Simulation summary

Pca2_1 ZrO2 (111) slab in vacuum (5 cation layers), polar axis c, with 3 HCl taken up on each face per 46 Å² cell | r²SCAN+rVV10 (remark: not checked against measurements; it may have no barrier to the lower form; only metastable) | mean d(M–O_4c) at the P⁻ surface: 2.22 Å | avg. O Bader charge (bound to 4 cations, negative polar face): -1.34 e | mean bond distance to the cations for 2-coordinate OH on the negatively polarised face: 2.15 Å | average QTAIM charge of OH with 2 cation neighbors at the surface with negative polarization charge: -0.69 e | average bond length of H2O coordinated to 1 cation on the negatively polarized surface: 2.21 Å | mean atoms-in-molecules (AIM) charge of H2O linked to 1 cation on the negatively poled face: 0.01 e
Pca2_1 HfO2 (111) slab in vacuum (5 cation layers), polar axis c, with 1 HCl taken up on each face per 45 Å² cell | r²SCAN+rVV10 (remark: not checked against measurements) | mean d(M–O_4c) at the P⁻ surface: 2.18 Å | avg. O Bader charge (bound to 4 cations, negative polar face): -1.32 e | mean bond distance to the cations for 2-coordinate OH on the negatively polarised face: 2.14 Å | average QTAIM charge of OH with 2 cation neighbors at the surface with negative polarization charge: -0.68 e